First-principles data

## ScRh3 in P63/mmc
DFT-HSE06 results
calculated band gap: 0.0 eV

## Ca₂Zn₄GaGe₃ in #115
DFT-r2SCAN results
volume: 19 Å³ per atom

## Ca₃Zn₄In₂ in #12
DFT-r2SCAN results
bulk modulus: 46 GPa

## Y5SnGe2 in I4/mcm
DFT-r2SCAN results
electrons per atom (filled shells, Ge 4s): 1.4
band centre from the Fermi level (filled shells, Ge 4s): -8.51 eV
electrons per atom (filled shells, Ge 4p): 3.2
band centre from the Fermi level (filled shells, Ge 4p): -2.29 eV